Simulation summary

Ca2IrPdN (space group P4/mmm) | r2SCAN | ΔEf -0.71 eV per atom
Na3Tl3HgCl8 (space group R-3m) | r2SCAN+rVV10 | ΔEf -1.48 eV per atom
Ag1 Cl6 Hg1 Tl2 (space group C2/m, No. 12) | r2SCAN+rVV10 | ΔEf -0.93 eV per atom
Co1 Mn2 O6 Ti1 (space group R3, No. 146) | r2SCAN+U | ΔEf -2.24 eV per atom
TaNbMn (space group I4mm) | r2SCAN | ΔEf -0.01 eV per atom
Ga1 Ni5 Rh6 (space group Immm, No. 71) | r2SCAN | ΔEf -0.07 eV per atom
Ca2 Rh1 Zn1 (space group P2_1/m, No. 11) | r2SCAN | ΔEf -0.42 eV per atom
Ca2 Ga5 Pd5 (space group Pmmm, No. 47) | r2SCAN | ΔEf -0.71 eV per atom
C6H16N6O10Zn (space group C2/c, No. 15) | r2SCAN+rVV10 | ΔEf -0.81 eV per atom
Ge1 K2 O6 Po1 (space group R3, No. 146) | r2SCAN | ΔEf -1.45 eV per atom
Al2 Cu4 Mn1 Ti1 (space group P4/mmm, No. 123) | r2SCAN | ΔEf -0.27 eV per atom
La6 P2 Sn1 Te3 (space group C2/m, No. 12) | r2SCAN+rVV10 | ΔEf -1.74 eV per atom